Relaxed structures from a DFT study of these cases:
- C on Si's site with added H near the interface of HfO2 on Si(001)
- C on Si's site near the interface of HfO2 on Si(001)

They can include metastable forms and reference structures, such as a clean host or a free molecule. Learned potentials proposed many of the starting structures, and made any amorphous part.

A periodic cell (CH5Hf39O90Si103, charge -3), relaxed in r2SCAN:
238
Lattice="10.8885 0 0 0 10.8885 0 -0.3885 -0.5417 31.6355" pbc="T T T"
O 1.293 9.291 0.16
O 1.18 4.113 0.265
Si 7.606 8.343 0.389
Si 0.145 10.445 0.416
Si 5.323 10.674 0.434
Si 2.397 3.041 0.554
Si 5.806 4.937 0.74
Si 10.86 5.153 0.67
Si 2.361 8.177 0.72
Si 7.41 3.136 0.762
Si 1.223 1.276 1.691
Si 9.299 9.438 1.698
Si 6.498 1.287 1.86
Si 9.286 3.987 1.932
Si 6.672 6.757 1.909
Si 3.9 9.465 1.897
Si 3.956 4.063 1.95
Si 1.116 6.703 2.006
Si 7.987 10.822 3.12
Si 2.526 -0.023 3.196
Si 10.7 2.556 3.152
Si 5.252 8.077 3.24
Si 10.591 8.109 3.219
Si 5.184 2.603 3.309
Si 2.567 5.394 3.295
Si 8.03 5.432 3.306
Si 1.129 9.479 4.545
Si 6.64 9.466 4.546
Si 9.33 1.255 4.559
Si 1.166 3.963 4.553
Si 6.608 4.015 4.592
Si 3.839 1.261 4.671
Si 3.893 6.751 4.652
Si 9.355 6.759 4.687
Si 5.259 -0.101 5.943
Si 10.662 -0.081 5.943
Si 7.991 2.634 5.922
Si 10.733 5.35 5.945
Si 2.498 8.111 5.934
Si 2.488 2.639 5.987
Si 5.245 5.368 5.973
Si 7.957 8.117 5.968
Si 1.112 1.278 7.331
Si 6.618 1.276 7.3
Si 3.877 4.001 7.335
Si 9.351 3.999 7.296
Si 1.185 6.719 7.326
Si 6.612 6.739 7.325
Si 3.888 9.425 7.309
Si 9.323 9.457 7.341
Si 2.51 -0.096 8.616
Si 8.002 5.378 8.634
Si 7.959 -0.069 8.688
Si 5.25 2.626 8.663
Si 10.661 2.651 8.703
Si 2.537 5.364 8.702
Si 5.228 8.052 8.691
Si 10.685 8.07 8.666
Si 3.847 1.244 9.989
Si 6.639 4.027 9.988
Si 9.347 6.703 10.05
Si 1.18 9.436 10.009
Si 6.587 9.437 10.041
Si 9.275 1.317 10.076
Si 1.165 4.001 10.072
Si 3.921 6.665 10.1
Si 10.707 -0.057 11.328
Si 5.184 -0.093 11.362
Si 2.541 2.603 11.388
Si 7.907 2.694 11.434
Si 5.281 5.257 11.445
Si 10.702 5.36 11.443
Si 7.933 8.031 11.372
Si 2.535 8.07 11.374
Si 9.308 9.478 12.602
Si 6.332 1.442 12.713
Si 1.163 1.272 12.765
Si 4.038 3.732 12.823
Si 9.323 4.021 12.838
Si 6.623 6.644 12.814
Si 1.27 6.681 12.771
Si 3.855 9.428 12.775
Si 7.884 0.063 13.758
C 5.103 2.444 13.851
Si -0.154 8.175 13.931
Si 2.736 5.255 14.077
Si 5.221 8.027 14.111
Si 2.574 -0.01 14.151
Si -0.127 2.682 14.166
Si 7.997 5.352 14.274
H 5.773 3.093 14.441
Si 6.673 9.554 15.129
Si 9.187 1.295 15.246
Si 4.122 1.454 15.271
Si 9.501 6.793 15.364
Si 1.173 9.442 15.41
Si 1.327 4.062 15.534
Si 3.98 6.62 15.604
Si 7.281 4.452 16.343
Si 8.128 8.337 16.408
Si 10.331 10.604 16.485
Si 5.538 0.03 16.634
Si 2.04 7.588 16.571
Si 0.358 5.887 16.654
Si 7.734 2.246 16.846
Si 3.038 2.986 16.809
Si 5.255 5.228 17.175
O 9.194 9.494 17.186
O 6.618 1.075 17.332
O 6.994 7.708 17.369
O 4.123 4.006 17.649
O 4.889 9.994 17.875
O 10.614 0.449 17.959
H 2.245 7.992 17.983
H 8.574 2.355 18.055
O 2.456 2.236 18.175
O 0.04 5.51 18.211
O 5.617 5.9 18.662
Hf 5.975 8.052 19.045
Hf 9.25 10.264 19.244
Hf 1.016 1.437 19.356
O 7.736 9.03 19.429
O 1.682 10.338 19.507
O 3.893 7.977 19.598
Hf 3.685 10.069 19.628
O 10.612 2.891 19.738
O 8.099 0.901 19.903
Hf 10.126 4.912 19.89
O 8.593 6.224 19.871
O 4.342 1.126 19.963
O 5.994 3.078 20.023
Hf 3.963 3.226 20.11
O 10.139 8.798 20.271
O 2.505 4.616 20.439
Hf 6.84 5.029 20.424
O 8.514 3.82 20.592
O 5.493 9.79 20.583
O 10.516 0.434 20.734
Hf 6.26 0.947 20.762
O 6.531 7.212 20.787
O 2.089 2.031 20.998
O 4.83 5.115 21.072
Hf 3.345 6.665 21.105
Hf 8.415 7.91 21.167
Hf 9.229 2.066 21.318
Hf 0.871 9.634 21.437
O 0.345 5.309 21.502
O 1.521 7.688 21.567
O 2.946 10.135 21.599
O 7.604 9.936 21.913
O 7.343 1.991 22.169
O 4.045 2.933 22.192
Hf 1.676 3.838 22.217
O 4.407 7.715 22.327
O 9.147 6.383 22.429
O -0.215 2.855 22.531
O 6.917 4.977 22.483
O 5.27 0.523 22.636
Hf 3.229 0.927 22.68
Hf 5.71 9.14 22.729
O 10.164 8.764 22.814
O 3.028 5.468 22.913
Hf 0.17 6.793 22.974
Hf 5.019 4.56 23.189
O 1.058 -0.231 23.255
O 7.424 7.998 23.271
O 9.224 0.802 23.414
O 2.048 2.291 23.632
Hf 8.624 9.787 23.718
O 0.863 5.076 24.045
Hf 7.843 6.039 24.01
Hf 0.222 1.515 24.058
Hf 6.813 1.524 24.073
O 1.647 7.762 24.332
O 5.987 3.268 24.367
O 6.668 10.398 24.44
O 3.324 -0.207 24.454
O 5.733 6.018 24.507
O 4.983 8.616 24.745
O 9.951 6.689 24.839
Hf 2.621 6.02 24.931
O 3.67 4.268 25.083
O 8.556 4.446 25.221
Hf 1.676 9.62 25.233
O 0.265 2.892 25.524
O 5.144 1.376 25.607
O 8.848 9.637 25.711
O 0.747 0.443 25.778
O 7.996 1.539 25.776
Hf 10.531 4.837 25.761
O 7.664 7.059 25.853
Hf 4.799 10.308 25.872
Hf 5.688 7.283 26.092
Hf 4.39 3.027 26.405
O 1.429 5.691 26.544
O 3.674 6.856 26.478
Hf 9.43 7.796 26.567
O 0.353 8.758 26.699
O 3.063 9.531 26.76
Hf 7.819 3.3 26.859
O 5.96 4.193 26.902
O 6.226 9.212 27.054
Hf 8.015 -0.129 27.325
Hf 0.492 1.85 27.345
O 2.523 2.711 27.345
O 9.799 3.407 27.354
O 9.912 6.02 27.516
O 4.519 0.33 27.948
O 9.832 0.52 27.858
O 7.12 1.706 28.046
Hf 2.382 6.691 28.125
O 6.125 6.736 28.113
O 8.922 8.922 28.216
O 1.449 0.243 28.54
O 7.848 4.334 28.748
O 3.705 5.285 28.666
Hf -0.058 9.744 28.693
O 4.751 2.951 28.773
Hf 3.132 9.953 28.798
Hf 5.877 4.892 28.901
Hf 10.123 4.646 29.027
O 1.638 8.481 28.977
O 0.55 2.99 29.087
O 6.938 -0.455 29.2
Hf 2.525 3.624 29.171
O 1.234 5.383 29.18
O 4.329 8.393 29.187
Hf 6.324 8.474 29.199
Hf 5.654 1.169 29.303
O 7.451 7.329 30.483
O 10.23 10.236 30.521
O 4.41 -0.08 30.623
O 2.775 2.419 30.744
O 5.359 4.834 30.807
H 7.202 2.253 30.902
O 9.793 5.105 30.918
H 2.622 6.96 31.192
O 6.042 8.975 31.548

A periodic cell (CH5Hf39O90Si103, charge -1), relaxed in r2SCAN:
238
Lattice="10.8885 0 0 0 10.8885 0 -0.3885 -0.5417 31.6355" pbc="T T T"
O 1.359 9.32 0.152
O 1.225 4.124 0.264
Si 7.659 8.353 0.367
Si 0.187 10.448 0.399
Si 5.388 10.692 0.425
Si 2.435 3.043 0.533
Si 7.48 3.147 0.725
Si 5.857 4.939 0.719
Si 0.01 5.158 0.652
Si 2.423 8.191 0.681
Si 1.267 1.28 1.676
Si 9.354 9.438 1.689
Si 6.581 1.301 1.836
Si 9.338 3.989 1.924
Si 4.01 4.062 1.929
Si 6.728 6.761 1.89
Si 3.962 9.469 1.874
Si 1.176 6.713 1.966
Si 8.049 10.83 3.115
Si 2.585 -0.021 3.177
Si 10.76 2.568 3.15
Si 5.315 8.09 3.229
Si 10.662 8.114 3.203
Si 5.264 2.611 3.279
Si 2.62 5.405 3.273
Si 8.085 5.435 3.294
Si 1.228 3.978 4.54
Si 1.195 9.483 4.526
Si 6.701 9.475 4.536
Si 3.923 1.269 4.628
Si 9.394 1.263 4.55
Si 6.671 4.014 4.575
Si 3.948 6.765 4.629
Si 9.421 6.762 4.66
Si 5.327 -0.092 5.941
Si 10.742 -0.075 5.933
Si 8.051 2.648 5.927
Si 2.58 2.656 5.948
Si 5.305 5.36 5.948
Si 10.793 5.359 5.947
Si 2.557 8.129 5.937
Si 8.022 8.123 5.952
Si 1.232 1.288 7.283
Si 6.674 1.294 7.305
Si 3.937 4.016 7.333
Si 9.425 4.002 7.306
Si 1.239 6.734 7.329
Si 6.673 6.724 7.282
Si 3.954 9.439 7.31
Si 9.386 9.466 7.32
Si 2.597 -0.057 8.643
Si 8.043 5.377 8.637
Si 8.026 -0.067 8.682
Si -0.072 2.657 8.663
Si 5.308 2.652 8.686
Si 2.592 5.38 8.72
Si 5.294 8.026 8.657
Si 10.741 8.095 8.677
Si 3.923 1.29 10.048
Si 9.435 1.317 9.985
Si 6.684 4.045 10.018
Si 9.384 6.715 10.038
Si 6.63 9.412 9.989
Si 1.248 9.468 10.004
Si 1.26 4.003 10.11
Si 3.971 6.693 10.112
Si 5.286 -0.118 11.329
Si 8.088 2.686 11.298
Si -0.104 -0.043 11.353
Si 10.742 5.374 11.435
Si 2.593 8.125 11.394
Si 7.975 8.056 11.371
Si 2.654 2.661 11.518
Si 5.314 5.285 11.502
Si 6.69 1.301 12.473
Si 9.4 9.439 12.609
Si 1.195 1.322 12.804
Si 9.335 4.039 12.8
Si 1.265 6.742 12.751
Si 6.619 6.73 12.819
Si 3.9 9.506 12.794
Si 4.023 3.943 13.036
Si 8.01 0.012 13.749
H 5.66 2.359 13.814
Si -0.168 8.114 13.978
Si 2.607 0.066 14.205
Si -0.139 2.733 14.178
Si 7.895 5.31 14.219
Si 2.645 5.417 14.163
Si 5.208 8.097 14.16
C 4.953 3.007 14.446
Si 6.647 9.66 15.129
Si 9.182 1.339 15.263
Si 9.385 6.764 15.416
Si 1.128 9.491 15.43
Si 4.014 1.616 15.49
Si 6.279 3.963 15.518
Si 1.247 4.145 15.556
Si 3.876 6.776 15.687
Si 8.061 8.397 16.408
Si 10.287 -0.239 16.531
Si 5.503 0.111 16.68
Si 7.567 2.343 16.672
Si 0.27 5.929 16.729
Si 1.924 7.679 16.681
Si 2.86 3.056 16.93
Si 5.08 5.243 17.14
O 9.161 9.51 17.186
O 6.929 7.724 17.329
O 6.643 1.124 17.353
O 3.945 4.106 17.713
H 8.262 3.047 17.788
O 4.866 10.033 17.874
O 10.549 0.471 18.005
H 2.09 8.081 18.097
O 2.333 2.348 18.317
O -0.035 5.47 18.254
O 5.75 5.792 18.541
Hf 5.952 8.037 19.042
Hf 9.197 10.262 19.281
Hf 0.948 1.423 19.446
O 7.696 9.012 19.407
O 1.634 10.326 19.524
O 3.884 7.929 19.559
Hf 3.644 10.045 19.645
O 10.534 2.87 19.779
O 8.548 6.187 19.847
O 8.055 0.929 19.876
O 4.273 1.108 19.95
O 5.93 3.045 20.017
Hf 10.083 4.89 19.97
Hf 3.885 3.213 20.137
O 10.092 8.777 20.281
Hf 6.796 4.994 20.42
O 2.437 4.597 20.48
O 8.462 3.805 20.639
O 5.463 9.774 20.563
Hf 6.206 0.961 20.742
O 10.451 0.404 20.777
O 6.493 7.171 20.752
O 4.779 5.102 21.025
O 2.034 2.001 21.062
Hf 3.306 6.653 21.115
Hf 8.373 7.883 21.165
Hf 9.177 2.041 21.364
Hf 0.833 9.608 21.454
O 0.317 5.299 21.55
O 1.488 7.672 21.566
O 2.917 10.106 21.605
O 7.594 9.909 21.882
O 7.28 1.978 22.169
O 3.997 2.927 22.209
Hf 1.644 3.831 22.276
O 4.386 7.712 22.307
O 9.112 6.367 22.413
O 6.865 4.973 22.478
O 5.224 0.503 22.618
O -0.253 2.849 22.555
Hf 3.182 0.904 22.699
Hf 5.679 9.144 22.722
O 10.143 8.751 22.826
O 3.013 5.476 22.922
Hf 0.137 6.788 22.992
Hf 4.983 4.553 23.193
O 7.39 7.985 23.25
O 1.033 -0.24 23.26
O 9.183 0.798 23.397
O 2.017 2.271 23.672
Hf 8.594 9.777 23.708
Hf 7.807 6.028 24.005
Hf 0.185 1.5 24.075
Hf 6.772 1.515 24.08
O 0.849 5.065 24.059
O 1.617 7.756 24.335
O 5.942 3.263 24.379
O 6.645 10.385 24.416
O 3.292 -0.225 24.464
O 5.701 6.011 24.506
O 4.955 8.608 24.737
O 9.919 6.677 24.835
Hf 2.602 6.02 24.939
O 3.637 4.264 25.078
O 8.529 4.437 25.208
Hf 1.648 9.609 25.24
O 0.232 2.88 25.531
O 5.123 1.357 25.594
O 8.837 9.634 25.699
O 0.715 0.425 25.787
O 7.975 1.536 25.762
Hf 10.502 4.826 25.761
O 7.636 7.055 25.839
Hf 4.774 10.294 25.872
Hf 5.661 7.278 26.087
Hf 4.375 3.021 26.387
O 1.398 5.681 26.543
O 3.649 6.85 26.487
Hf 9.396 7.79 26.563
O 0.33 8.737 26.714
O 3.046 9.512 26.766
Hf 7.794 3.304 26.851
O 5.936 4.202 26.886
O 6.216 9.217 27.04
Hf 7.998 -0.118 27.31
O 2.502 2.711 27.334
Hf 0.474 1.844 27.351
O 9.772 3.401 27.356
O 9.884 6.012 27.51
O 4.492 0.335 27.939
O 9.813 0.513 27.86
O 7.099 1.716 28.027
Hf 2.329 6.675 28.116
O 6.106 6.745 28.106
O 8.886 8.915 28.211
O 1.432 0.233 28.54
O 7.822 4.341 28.74
O 3.673 5.297 28.681
Hf -0.073 9.735 28.675
O 4.73 2.963 28.753
Hf 3.121 9.939 28.787
Hf 5.851 4.9 28.878
Hf 10.09 4.64 29.02
O 1.637 8.47 28.979
O 0.529 2.984 29.089
O 6.932 -0.434 29.183
Hf 2.506 3.622 29.155
O 1.198 5.375 29.179
O 4.378 8.457 29.237
Hf 6.365 8.486 29.177
Hf 5.628 1.177 29.279
O 7.498 7.338 30.468
O 10.233 10.218 30.518
O 4.452 -0.031 30.656
O 2.795 2.411 30.724
O 5.374 4.842 30.798
H 7.295 2.271 30.877
O 9.79 5.096 30.924
H 2.681 6.976 31.154
O 6.108 8.995 31.56

A periodic cell (CH5Hf39O90Si103, charge -1), relaxed in r2SCAN:
238
Lattice="10.8885 0 0 0 10.8885 0 -0.3885 -0.5417 31.6355" pbc="T T T"
O 1.329 9.339 0.16
O 1.191 4.146 0.281
Si 7.635 8.385 0.391
Si 0.161 10.472 0.402
Si 5.362 10.718 0.436
Si 2.405 3.071 0.554
Si 5.83 4.971 0.725
Si 10.865 5.186 0.656
Si 2.391 8.215 0.704
Si 7.442 3.173 0.751
Si 1.232 1.309 1.689
Si 9.325 9.476 1.706
Si 6.53 1.337 1.867
Si 9.301 4.026 1.938
Si 3.976 4.102 1.94
Si 6.691 6.794 1.904
Si 3.927 9.504 1.89
Si 1.135 6.743 1.985
Si 8.01 -0.021 3.132
Si 2.547 0.013 3.195
Si 10.722 2.6 3.163
Si 5.279 8.123 3.244
Si 10.624 8.15 3.224
Si 5.213 2.658 3.313
Si 2.584 5.436 3.29
Si 8.045 5.469 3.313
Si 1.154 9.521 4.549
Si 9.349 1.304 4.566
Si 1.19 4.01 4.555
Si 6.627 4.065 4.608
Si 3.91 6.8 4.645
Si 6.66 9.514 4.552
Si 3.865 1.311 4.66
Si 9.375 6.8 4.681
Si 8.004 2.687 5.946
Si 2.518 8.161 5.95
Si 5.284 -0.049 5.956
Si 10.692 -0.036 5.954
Si 2.514 2.69 5.994
Si 5.265 5.418 5.992
Si 10.756 5.392 5.956
Si 7.978 8.168 5.975
Si 1.143 1.328 7.338
Si 6.63 1.331 7.328
Si 9.376 4.048 7.314
Si 1.201 6.767 7.339
Si 6.628 6.804 7.336
Si 3.905 9.485 7.318
Si 9.342 9.505 7.348
Si 3.898 4.048 7.353
Si 8.016 5.433 8.647
Si 2.539 -0.034 8.652
Si 7.98 -0.028 8.716
Si 5.269 2.684 8.71
Si 10.701 2.697 8.727
Si 2.552 5.414 8.728
Si 5.249 8.131 8.718
Si 10.705 8.126 8.691
Si 3.866 1.303 10.045
Si 6.665 4.097 10.009
Si 1.197 9.493 10.027
Si 9.325 1.343 10.09
Si 1.193 4.048 10.107
Si 3.92 6.753 10.109
Si 9.355 6.763 10.065
Si 6.599 9.508 10.091
Si 10.738 -0.019 11.378
Si 7.959 2.742 11.424
Si 5.295 5.356 11.446
Si 10.723 5.419 11.448
Si 2.542 8.139 11.407
Si 7.95 8.1 11.405
Si 5.225 -0.006 11.452
Si 2.576 2.675 11.464
H 5.229 2.695 11.829
Si 9.301 9.545 12.649
Si 6.274 1.711 12.737
Si 1.184 1.326 12.807
Si 4.217 3.74 12.832
Si 9.351 4.058 12.808
Si 1.285 6.719 12.782
Si 6.61 6.731 12.822
Si 3.877 9.48 12.805
Si 7.869 0.177 13.771
Si 10.69 8.145 13.973
Si 2.76 5.298 14.08
Si 2.605 0.04 14.193
Si -0.135 2.729 14.184
C 5.256 2.693 14.199
Si 7.916 5.306 14.211
Si 5.211 8.083 14.169
Si 6.691 9.615 15.132
Si 9.221 1.319 15.298
Si 4.159 1.528 15.383
Si 6.362 3.802 15.414
Si 9.427 6.731 15.413
Si 1.153 9.457 15.431
Si 1.313 4.104 15.515
Si 3.906 6.704 15.656
Si 8.11 8.353 16.408
Si 10.324 -0.279 16.535
Si 5.56 0.034 16.695
Si 7.624 2.295 16.723
Si 0.332 5.876 16.702
Si 1.973 7.628 16.658
Si 2.925 2.963 16.843
Si 5.116 5.138 17.07
O 9.191 9.477 17.19
O 6.968 7.683 17.319
O 6.68 1.07 17.37
O 3.973 4.019 17.661
H 8.24 3.031 17.863
O 4.923 9.964 17.899
O 10.576 0.427 18.013
H 2.123 8.049 18.071
O 2.364 2.192 18.182
O 0.003 5.432 18.228
O 5.81 5.681 18.464
Hf 5.971 8.011 19.005
Hf 9.228 10.229 19.281
Hf 0.995 1.388 19.414
O 7.707 8.993 19.4
O 3.911 7.887 19.547
O 1.663 10.284 19.529
Hf 3.673 10.011 19.652
O 10.589 2.842 19.762
O 8.595 6.157 19.838
O 8.096 0.902 19.865
O 4.319 1.069 19.939
Hf 10.131 4.86 19.947
O 5.976 3.001 20.017
Hf 3.941 3.178 20.147
O 10.105 8.744 20.296
Hf 6.831 4.953 20.38
O 2.474 4.559 20.455
O 8.507 3.776 20.616
O 5.482 9.729 20.578
Hf 6.252 0.905 20.742
O 6.514 7.114 20.693
O 10.49 0.378 20.767
O 2.085 1.978 21.031
O 4.813 5.064 20.999
Hf 3.338 6.621 21.104
Hf 8.378 7.839 21.141
Hf 9.217 2.016 21.347
O 0.352 5.28 21.535
Hf 0.861 9.586 21.456
O 1.522 7.649 21.562
O 2.953 10.076 21.61
O 7.602 9.913 21.88
O 7.322 1.946 22.156
O 4.038 2.9 22.206
Hf 1.674 3.807 22.255
O 4.43 7.669 22.296
O 9.144 6.358 22.409
O -0.22 2.826 22.541
O 6.898 4.968 22.451
O 5.253 0.485 22.619
Hf 3.21 0.882 22.697
Hf 5.69 9.128 22.728
O 10.185 8.743 22.846
O 3.045 5.439 22.91
Hf 0.167 6.77 22.985
Hf 5.028 4.532 23.18
O 7.404 7.965 23.215
O 1.073 -0.249 23.251
O 9.218 0.772 23.394
O 2.044 2.256 23.656
Hf 8.617 9.756 23.694
O 0.873 5.045 24.048
Hf 7.832 6.011 23.991
Hf 0.214 1.482 24.068
Hf 6.799 1.497 24.065
O 1.651 7.731 24.332
O 6.014 3.258 24.351
O 6.661 10.364 24.425
O 3.318 -0.245 24.46
O 5.725 5.992 24.497
O 4.969 8.589 24.735
O 9.944 6.66 24.828
Hf 2.629 5.987 24.929
O 3.67 4.231 25.079
O 8.548 4.426 25.2
Hf 1.671 9.588 25.236
O 0.254 2.863 25.526
O 5.133 1.359 25.576
O 8.857 9.62 25.689
O 0.742 0.409 25.782
O 7.995 1.519 25.755
Hf 10.52 4.809 25.753
O 7.655 7.051 25.82
Hf 4.802 10.287 25.863
Hf 5.679 7.26 26.081
Hf 4.371 2.994 26.411
O 1.418 5.657 26.533
O 3.666 6.828 26.479
Hf 9.418 7.778 26.552
O 0.354 8.72 26.709
Hf 7.799 3.291 26.833
O 3.068 9.497 26.761
O 5.937 4.181 26.887
O 6.233 9.202 27.035
Hf 8.014 -0.133 27.298
Hf 0.481 1.83 27.348
O 2.505 2.696 27.347
O 9.778 3.386 27.345
O 9.898 5.998 27.5
O 4.506 0.333 27.925
O 9.827 0.495 27.853
O 7.11 1.704 28.016
Hf 2.335 6.662 28.103
O 6.121 6.732 28.103
O 8.906 8.899 28.203
O 1.441 0.222 28.541
O 7.83 4.33 28.731
O 3.677 5.286 28.677
Hf -0.063 9.722 28.683
O 4.736 2.951 28.769
Hf 3.133 9.932 28.776
Hf 5.857 4.888 28.878
Hf 10.087 4.628 29.013
O 1.651 8.461 28.977
O 0.526 2.975 29.088
O 6.945 -0.446 29.178
Hf 2.5 3.62 29.164
O 1.201 5.367 29.174
O 4.392 8.457 29.241
Hf 6.373 8.478 29.172
Hf 5.645 1.165 29.275
O 7.486 7.363 30.496
O 10.221 10.232 30.513
O 4.449 -0.017 30.651
O 2.773 2.434 30.749
O 5.375 4.859 30.798
H 7.255 2.284 30.904
O 9.779 5.11 30.912
H 2.654 6.988 31.186
O 6.091 9.027 31.587

A periodic cell (CH5Hf39O90Si103, net moment 1 μB), relaxed in r2SCAN:
238
Lattice="10.8885 0 0 0 10.8885 0 -0.3885 -0.5417 31.6355" pbc="T T T"
O 1.349 9.33 0.157
O 1.214 4.131 0.274
Si 7.653 8.364 0.373
Si 0.179 10.459 0.399
Si 5.38 10.701 0.425
Si 2.427 3.053 0.536
Si 7.47 3.159 0.729
Si 5.848 4.951 0.72
Si 0 5.169 0.652
Si 2.414 8.201 0.683
Si 1.257 1.292 1.676
Si 9.346 9.452 1.692
Si 6.566 1.315 1.839
Si 9.326 4.003 1.925
Si 4 4.076 1.931
Si 6.717 6.773 1.891
Si 3.951 9.481 1.874
Si 1.165 6.725 1.966
Si 8.037 -0.044 3.112
Si 10.749 2.58 3.147
Si 2.574 -0.008 3.175
Si 5.303 8.102 3.227
Si 10.651 8.127 3.202
Si 5.25 2.626 3.284
Si 2.609 5.418 3.272
Si 8.073 5.448 3.295
Si 9.381 1.278 4.545
Si 1.215 3.992 4.535
Si 1.183 9.496 4.523
Si 6.688 9.49 4.53
Si 3.906 1.283 4.63
Si 6.659 4.032 4.577
Si 3.936 6.78 4.626
Si 9.408 6.776 4.658
Si 5.314 -0.079 5.934
Si 10.726 -0.062 5.926
Si 2.561 2.671 5.949
Si 8.04 2.663 5.921
Si 5.291 5.379 5.948
Si 10.782 5.373 5.941
Si 2.543 8.142 5.932
Si 8.009 8.14 5.946
Si 1.207 1.301 7.281
Si 6.662 1.307 7.293
Si 3.921 4.032 7.325
Si 9.411 4.018 7.298
Si 1.226 6.748 7.322
Si 6.661 6.749 7.28
Si 3.939 9.455 7.303
Si 9.375 9.478 7.313
Si 2.575 -0.047 8.632
Si 8.034 5.4 8.625
Si 8.012 -0.051 8.671
Si -0.092 2.677 8.663
Si 5.296 2.664 8.668
Si 2.579 5.395 8.713
Si 5.275 8.048 8.657
Si 10.729 8.108 8.67
Si 3.897 1.314 10.024
Si 9.42 1.322 9.984
Si 6.66 4.072 9.992
Si 9.374 6.731 10.032
Si 6.627 9.427 9.986
Si 1.232 9.479 9.997
Si 1.246 4.019 10.103
Si 3.955 6.709 10.104
Si 5.217 -0.124 11.312
Si 8.096 2.76 11.28
Si -0.113 -0.031 11.351
Si 10.736 5.392 11.427
Si 2.574 8.133 11.387
Si 7.963 8.065 11.371
Si 2.635 2.67 11.504
Si 5.307 5.306 11.487
Si 6.802 1.193 12.335
Si 9.404 9.436 12.6
Si 1.266 6.741 12.749
Si 1.191 1.327 12.799
Si 9.346 4.063 12.813
Si 6.615 6.733 12.817
Si 3.877 9.495 12.807
Si 4.039 3.931 13.001
Si 8.033 -0.005 13.797
H 5.722 2.316 13.774
Si -0.169 8.114 13.992
Si 2.594 0.065 14.205
Si -0.135 2.739 14.173
Si 7.898 5.324 14.221
Si 2.653 5.408 14.151
Si 5.201 8.09 14.158
C 5.018 2.949 14.376
Si 6.625 9.653 15.14
Si 9.196 1.36 15.283
Si 9.379 6.771 15.431
Si 1.123 9.493 15.439
Si 4.026 1.611 15.462
Si 6.298 3.952 15.501
Si 1.242 4.148 15.549
Si 3.874 6.775 15.685
Si 8.048 8.399 16.426
Si 10.284 -0.24 16.548
Si 5.49 0.116 16.686
Si 7.57 2.348 16.692
Si 0.27 5.928 16.739
Si 1.925 7.678 16.687
Si 2.849 3.043 16.913
Si 5.074 5.235 17.131
O 9.152 9.512 17.184
O 6.641 1.124 17.343
O 6.904 7.726 17.324
O 3.931 4.099 17.666
H 8.253 3.053 17.812
O 4.838 10.046 17.86
O 10.546 0.463 18.014
H 2.102 8.077 18.101
O 2.32 2.297 18.264
O -0.027 5.457 18.255
O 5.75 5.767 18.527
Hf 5.954 8.021 19.067
Hf 9.203 10.253 19.298
O 7.705 8.993 19.404
Hf 0.96 1.416 19.457
O 1.635 10.314 19.525
O 3.888 7.916 19.556
Hf 3.644 10.039 19.652
O 10.543 2.862 19.777
O 8.555 6.17 19.843
O 8.062 0.922 19.874
O 4.289 1.097 19.951
O 5.949 3.032 20.018
Hf 10.091 4.879 19.981
Hf 3.912 3.2 20.186
O 10.099 8.763 20.288
Hf 6.81 4.973 20.433
O 2.452 4.583 20.482
O 5.474 9.752 20.55
O 8.477 3.794 20.657
O 10.458 0.395 20.781
Hf 6.218 0.932 20.753
O 6.503 7.146 20.755
O 4.792 5.085 21.036
O 2.053 1.997 21.06
Hf 3.31 6.64 21.124
Hf 8.383 7.87 21.172
Hf 9.185 2.027 21.378
Hf 0.84 9.596 21.462
O 0.33 5.293 21.553
O 1.499 7.662 21.57
O 2.925 10.094 21.606
O 7.6 9.904 21.877
O 7.284 1.96 22.175
O 4.021 2.906 22.228
Hf 1.648 3.825 22.285
O 4.397 7.702 22.306
O 9.123 6.358 22.412
O 6.878 4.96 22.487
O 5.227 0.475 22.62
O -0.244 2.842 22.556
Hf 3.185 0.883 22.717
Hf 5.686 9.133 22.736
O 10.153 8.746 22.83
O 3.023 5.465 22.926
Hf 0.146 6.782 23
Hf 4.997 4.547 23.211
O 7.402 7.979 23.246
O 1.049 -0.241 23.258
O 9.197 0.789 23.392
O 2.024 2.265 23.673
Hf 8.602 9.772 23.712
Hf 7.82 6.022 24.012
Hf 0.193 1.493 24.082
Hf 6.777 1.508 24.09
O 0.856 5.057 24.061
O 1.624 7.748 24.338
O 5.962 3.262 24.394
O 6.658 10.376 24.42
O 3.296 -0.238 24.473
O 5.713 6.009 24.508
O 4.965 8.604 24.739
O 9.925 6.671 24.836
Hf 2.609 6.013 24.946
O 3.649 4.258 25.082
O 8.537 4.433 25.211
Hf 1.652 9.598 25.253
O 0.241 2.875 25.536
O 5.123 1.35 25.589
O 8.851 9.63 25.699
O 0.72 0.418 25.79
O 7.986 1.532 25.761
Hf 10.509 4.819 25.766
O 7.644 7.054 25.84
Hf 4.78 10.288 25.881
Hf 5.669 7.273 26.094
Hf 4.38 3.013 26.395
O 1.405 5.676 26.546
O 3.655 6.848 26.488
Hf 9.403 7.785 26.568
O 0.34 8.727 26.723
O 3.051 9.505 26.774
Hf 7.798 3.302 26.851
O 5.939 4.201 26.892
O 6.223 9.212 27.041
Hf 8.007 -0.121 27.311
O 2.508 2.708 27.338
Hf 0.48 1.84 27.357
O 9.776 3.397 27.358
O 9.889 6.007 27.511
O 4.495 0.334 27.937
O 9.819 0.509 27.863
O 7.099 1.712 28.02
Hf 2.332 6.675 28.119
O 6.114 6.743 28.109
O 8.892 8.911 28.213
O 1.436 0.231 28.545
O 7.825 4.336 28.743
O 3.677 5.298 28.682
Hf -0.069 9.732 28.682
O 4.733 2.961 28.758
Hf 3.125 9.938 28.795
Hf 5.855 4.899 28.881
Hf 10.093 4.636 29.022
O 1.643 8.471 28.989
O 0.533 2.983 29.093
O 6.937 -0.435 29.185
Hf 2.51 3.625 29.156
O 1.201 5.375 29.183
O 4.386 8.457 29.243
Hf 6.37 8.486 29.177
Hf 5.633 1.175 29.277
O 7.496 7.346 30.479
O 10.225 10.227 30.52
O 4.447 -0.026 30.655
O 2.793 2.421 30.733
O 5.369 4.849 30.801
H 7.291 2.28 30.885
O 9.784 5.104 30.923
H 2.675 6.982 31.16
O 6.105 9.007 31.572
